First-principles data

amorphous In-Ga mixed oxide with a molar In-to-Ga ratio of 1:5, In atom (bonded to 6 O; 3.07 Å from the defect) at interstitial H (charge +1; as a hydroxyl; nearest metals Ga at 2.4 Å, In at 2.6 Å, Ga at 2.7 Å, Ga at 2.9 Å and Ga at 3.0 Å) by r2SCAN (remark: such values missed their lab check, which had only other elements; a learned potential made the glass) => quadrupole coupling constant C_Q of ¹¹⁵In -180 MHz, quadrupolar asymmetry 0.57